Simulation summary

When NaBiTi₂O₆ (space group P4/mmm, no. 123) is calculated with SevenNet-l3i5 (machine-learned potential), the lowest optical phonon frequency at Γ (imaginary shown as negative) is -179.3 cm⁻¹.
We ran GGA-PBE on ZrSn₃S₈ (space group R3̄m, no. 166) (-0.75% equibiaxial strain in (0001)) and found that its lowest optical phonon frequency at Γ (imaginary shown as negative) is -26.35 cm⁻¹.
When MgZnSeTe (space group Pmm2) (+0.5% biaxial strain in the (001) plane) is calculated with PBEsol+U, the lowest optical phonon frequency at Γ (imaginary shown as negative) is 53.01 cm⁻¹.
When beta-Sn₃N₄ is calculated with MACE-MPA-0+D3(BJ) (machine-learned potential), the lowest optical phonon frequency at Γ (imaginary shown as negative) is -79.52 cm⁻¹.